Calculated properties

- MgGaAlSe2Te2 (P1, #1), Sb_Se (site 1 of 2), 1 in 10: r2SCAN+D3(BJ) total magnetic moment per cell 1 μ_B, largest on-site spin moment 0.343 μ_B
- KIO3 (R3, #146), Vac_K⁰ (12-fold site), 40-atom cell, from the pure elements: AM05 (remark: doubtful: it includes the strain energy of another functional's geometry) defect formation enthalpy ΔH_f 4.49 eV